DFT results

We ran optB88-vdW on the (110) face of tetragonal intermetallic Ti2W (I4/mmm, no. 139) (6.8 Å thick film) and found that its work function is 4.74 eV.

We ran HISS on a neutral vacant nickel site in tetragonal LaPdNiSb2 (lanthanum palladium nickel antimonide) (P4/nmm, no. 129) (30-atom supercell) and found that its near-Fermi-level density of states (DOS, window half-width ≈ 0.4 eV) is 0.335 states/eV per atom.

We ran N12 on a neutral vacant indium site in cubic Fr2AgInCl6 (francium silver indium chloride) (Fm-3m, no. 225) (relative to the pure elements, supercell of 40 atoms) and found that its defect formation enthalpy ΔH_f is 4.81 eV.

When an isolated sheet of monoclinic CuSO4 (P21/m, no. 11) (layer count 3) is calculated with r²SCAN+D4 (remark: not the ground state; doubtful), the average electron effective mass is 3.63 mₑ.

When the (110) face of tetragonal ordered Sr2.5Ca0.5Zn2 (P4/mmm, no. 123) (10.9 Å thick film) is calculated with DFT-r2SCAN, the average nearest-neighbour interatomic distance is 3.266 Å, the height difference between the highest and lowest nuclei in the film is 8.611 Å and the shortest interatomic contact is 3.137 Å.

When orthorhombic intermetallic Nb2Co3Ag (Ama2, no. 40) is calculated with DFT-r2SCAN, the near-Fermi-level density of states (DOS, window half-width ≈ 0.4 eV) is 1.156 states/eV per atom.

When rhombohedral Tl2MnSnCl6 (thallium manganese tin chloride) (R-3, no. 148) is calculated with DFT-HSE06 (remark: not the ground state), the largest local magnetic moment (spin contribution) is 4.618 μB.

When substitutional zinc on the gallium site in tetragonal intermetallic NbAgGa2 (P4/mmm, no. 123) (1 out of 16) is calculated with DFT-r2SCAN, the near-Fermi-level density of states (DOS, window half-width ≈ 0.4 eV) is 0.288 states/eV per atom.